DFT results

Eliashberg theory (on r2SCAN's linear response, with PBEsol's spin-orbit correction) gives Hf2Nb9Tc (Pmm2, no. 25) (spin-orbit: if heavy) an isotropic Eliashberg Tc of 14.6 K, an anisotropic Eliashberg Tc (r2SCAN, with any spin-orbit correction) of 15.0 K, a λe-ph of 1.36, an Allen-Dynes logarithmic average frequency ωln (r2SCAN, any SOC correction included) of 12.7 meV, a r2SCAN electronic specific heat coefficient γ, including any spin-orbit correction of 84.33 mJ/(mol K²) and an intrinsic London penetration depth from r²SCAN, with any correction for spin-orbit coupling of 59 nm.